Computed values

At the DFT-PBE level, the (10-10) surface of trigonal Ta<sub>2</sub>NbC<sub>3</sub> (space group P-3m1) (10.8 Å thick layer) (remark: doubtful: it includes the strain energy of another functional's geometry) shows a surface energy of 3.46 J/m².
According to DFT-PBEsol, the (0001) surface of α-quartz SiO2 (space group P3121) (9.1 Å film) has a surface energy of 2.34 J/m². As measured, SiO2 (quartz, P3121) has a mean surface energy of 0.78 J/m² (powder).
According to DFT (r2SCAN), the (11-20) surface of trigonal Zn<sub>3</sub>SeTe<sub>2</sub> (space group P3m1) (6.4 Å thick layer) has a surface energy of 0.34 J/m².
At the DFT-PBE level, the (010) surface of monoclinic BaSbCl (space group Cc) (5.3 Å thick layer) (remark: doubtful: the cells may differ in a second way, such as a distortion that only some of them made, so their differences needn't come from the stated change) shows a surface energy of -0.14 J/m².
At the DFT-PBEsol level, the (110) surface of orthorhombic ordered AlP<sub>0.5</sub>As<sub>0.5</sub> (space group Pmn2<sub>1</sub>) (13.6 Å thick layer) shows a surface energy of 0.78 J/m².
At the PET-OMat-S (machine-learned potential) level, the (001) surface of cubic NbC (17.9 Å thick layer) shows a surface energy of 1.09 J/m². Experiment gives NbC (Fm-3m) a mean surface energy of 2.35 J/m².
At the PET-OMat-S (machine-learned potential) level, the (001) surface of monoclinic CoSb<sub>2</sub> (8.8 Å thick layer) shows a surface energy of 0.73 J/m².
According to DFT (r2SCAN), the (11-20) surface of trigonal Al<sub>4</sub>PBi<sub>2</sub>Sb (space group P3m1) (6.5 Å thick layer) (remark: doubtful: it includes the strain energy of another functional's geometry) has a surface energy of 0.47 J/m².
According to SevenNet-l3i5 (machine-learned potential), the (110) surface of monoclinic KAg<sub>3</sub>Se<sub>2</sub> (space group C2/m) (8.5 Å thick layer) has a surface energy of 0.14 J/m².
According to MACE-MPA-0 (machine-learned potential), the (10-10) surface of omega-Ti (10.6 Å thick layer) has a surface energy of 2.28 J/m². In the lab, Ti (P63/mmc) shows a mean surface energy of 1.7 J/m².
At the Stillinger-Weber (force field) level, the (010) surface of Cd3SSeTe (space group Imm2) (8.8 Å film) shows a surface energy of 0.72 J/m².
At the WC level, the (11-20) surface of trigonal SnPb<sub>2</sub>SeTe<sub>2</sub> (space group P-3m1) (8.9 Å thick layer) (remark: doubtful: it includes the strain energy of another functional's geometry) shows a surface energy of 0.40 J/m².
According to PET-OMAD-S (machine-learned potential), the (100) surface of monoclinic MoAs<sub>2</sub> (space group C2/m) (11.8 Å thick layer) has a surface energy of 1.29 J/m².
According to PET-OMat-S (machine-learned potential), the (11-20) surface of trigonal CoPdNi (space group P3m1) (3.9 Å thick layer) has a surface energy of 1.89 J/m².
At the PET-OMAD-S (machine-learned potential) level, the (11-20) surface of trigonal YScAlN<sub>3</sub> (space group P3m1) (9.5 Å thick layer) shows a surface energy of 2.05 J/m².
At the PET-OMat-S (machine-learned potential) level, the (11-20) surface of WSiC2 (space group R3m) (6.2 Å film) shows a surface energy of 1.94 J/m².
According to MEAM (force field), the (100) surface of CoNiAl2 (space group P21) (9.1 Å film) has a surface energy of 1.53 J/m².
At the vdW-DF-cx level, the (11-20) surface of hexagonal ordered Zr<sub>0.5</sub>Ti<sub>0.5</sub>N (space group P-6m2) (7.6 Å thick layer) (remark: doubtful: it includes the strain energy of another functional's geometry) shows a surface energy of 3.13 J/m².
At the PBE+D3(BJ) level, the (110) surface of AlN (space group F-43m) (9.3 Å film) (remark: doubtful: it includes the strain energy of another functional's geometry) shows a surface energy of 2.70 J/m².
At the DFT (LDA) level, the (100) surface of Fe2ZrSi2 (space group I4/mmm) (3.8 Å film) (remark: doubtful: it includes the strain energy of another functional's geometry) shows a surface energy of 2.80 J/m².
According to DFT-PBE, the (100) surface of orthorhombic ordered NiGe<sub>0.5</sub>Si<sub>0.5</sub> (space group Pmn2<sub>1</sub>) (10.2 Å thick layer) has a surface energy of 1.59 J/m².
According to PBE+D3, the (11-20) surface of rhombohedral CdInAlO<sub>4</sub> (space group R3m) (8.4 Å thick layer) (remark: doubtful: it includes the strain energy of another functional's geometry) has a surface energy of 1.14 J/m².
According to DFT (r2SCAN), the (100) surface of PtPdGe2 (space group Pmn21) (3.7 Å film) has a surface energy of 0.89 J/m².
According to MACE-MPA-0 (machine-learned potential), the (0001) surface of A-type Lu<sub>2</sub>O<sub>3</sub> (11.5 Å thick layer) has a surface energy of 0.70 J/m².
At the DFT (r2SCAN) level, the (100) surface of MgTe3 (space group P-421m) (3.9 Å film) shows a surface energy of 0.27 J/m².
According to PET-OMat-S (machine-learned potential), the (110) surface of tetragonal Ni<sub>2</sub>Au<sub>3</sub>Al<sub>3</sub> (space group P4mm) (9.2 Å thick layer) has a surface energy of 0.78 J/m².
According to DFT (LDA), the (010) surface of monoclinic In<sub>3</sub>Ga<sub>3</sub>Sb<sub>2</sub>As<sub>4</sub> (space group Cm) (6.4 Å thick layer) (remark: doubtful: it includes the strain energy of another functional's geometry) has a surface energy of 0.71 J/m².
According to DFT-PBE, the (001) surface of monoclinic FeTi<sub>2</sub>S<sub>4</sub> (space group C2/m) (15.0 Å thick layer) (remark: doubtful) has a surface energy of 1.46 J/m².
According to DFT-PBE, the (110) surface of TaTiC2 (space group P4/mmm) (4.4 Å film) (remark: doubtful: it includes the strain energy of another functional's geometry) has a surface energy of 1.72 J/m².
At the DFT-PBE level, the (11-20) surface of trigonal NiTeSe (space group P3m1) (5.6 Å thick layer) (remark: doubtful: it includes the strain energy of another functional's geometry) shows a surface energy of 0.57 J/m².
At the RPBE level, the (110) surface of cubic RbAu (space group Pm-3m) (8.9 Å thick layer) (remark: doubtful: it includes the strain energy of another functional's geometry) shows a surface energy of 0.09 J/m².
At the DFT-PBEsol level, the (10-10) surface of hexagonal HfSi (space group P6<sub>3</sub>/mmc) (9.7 Å thick layer) (remark: doubtful: it includes the strain energy of another functional's geometry) shows a surface energy of 1.50 J/m².